First-principles data

When tetragonal Pt₄Cd₃Al (No. 139) is calculated with SevenNet-0 (machine-learned potential) (remark: without LO-TO splitting), the ω_max(Γ) is 234 cm-1.